First-principles data

Compound & Space group & Case & Functional & Result \\
\hline
VMo4 & R-3m & (0001) surface, 8.9 Å film & r2SCAN & work function 3.95 eV \\
MnAgAl$_2$ & P4/mmm, #123 & Re$_\text{Mn}$ center, 1 of 8 replaced & PBEsol+DMFT & largest paramagnetic-state d-shell local moment at long times 2.676 μ_B; largest instantaneous d-electron local moment 3.020 μ_B \\
Fe$_2$CoNi$_3$ & Cmmm, #65 & (100)-oriented surface, 3.5 Å slab & r2SCAN & density of electronic states g(E) within roughly 0.2 eV on either side of the Fermi level 0.851 states/eV per atom; spin polarisation of the electronic states near the Fermi level -63.56 %; largest local magnetic moment (spin contribution) 3.202 μ_B \\
CsRb4Br5 & I4/mmm & (110) surface, 6.9 Å film & r2SCAN & E$_{vac}$ − E$_{VBM}$ 5.94 eV \\